a free-standing (001) film of 6 cation layers cut from monoclinic (P21/c) ZrO2 (2×1 cell, bare, doped with 2 Al for Zr and 1 O vacancy per 54 Å² cell, dopants in the outermost cation layer) was studied in one-shot HSE06 on r2SCAN+rVV10 orbitals and geometries (remark: not checked against measurements), where its solution energy (taking up corundum and giving off monoclinic ZrO2) equals 0.299 eV per Al. a free-standing (-111) film of 6 cation layers cut from monoclinic (P21/c) HfO2 (with 2 H2O taken up on each face, doped with 1 Al for Hf and 1 interstitial H per 44 Å² cell, dopants in the second cation layer) was studied in r2SCAN+rVV10 (remark: not checked against measurements), where its solution energy (taking up corundum and H2O and giving off monoclinic HfO2) equals 0.951 eV per Al. Within PBEsol on r2SCAN+rVV10 geometries, a free-standing (101) film of 6 cation layers cut from anatase (I41/amd) TiO2 (2×1 cell, bare, doped with 1 Al for Ti and 1 F for O per 39 Å² cell, dopants in the outermost cation layer) (remark: not checked against measurements) is found to have a solution energy (taking up corundum and HF and giving off rutile TiO2 and H2O) of -0.409 eV per Al and a change on doping in the vacuum-level step (face near the dopants minus far face) of 0.08 eV.